{"compound": "MgTi4Zn5", "space_group": "P4/mmm", "method": "r²SCAN", "mean Bader basin volume (Mg) [Å³]": 6.2, "mean Bader basin volume (Ti) [Å³]": 12.3, "mean Bader basin volume (Zn) [Å³]": 20.2}
{"compound": "Zr3Ni2Si4", "space_group": "C2/m", "method": "r²SCAN", "mean Bader basin volume (Zr) [Å³]": 13.9, "mean Bader basin volume (Ni) [Å³]": 14.3, "mean Bader basin volume (Si) [Å³]": 16.9}